Calculations on orthorhombic La₄As₃S (Cmmm) (element: S) with r2SCAN, harmonic yield a single-axis r.m.s. atomic displacement √⟨u²⟩ of S at T = 298 K (r2SCAN meta-GGA) of 0.091 Å.